We ran r2SCAN meta-GGA on a Ga atom (bonded to 4 O at 1.83 to 1.86 Å) in a-InGaZnO4 at a low density of 5.24 g/cm³ (non-defective cell, melt-quench realization 2) (remark: such values missed their lab check; a learned potential made the glass) and found that its quadrupole coupling C_Q of ⁷¹Ga is 12.5 MHz and its field-gradient asymmetry η is 0.54.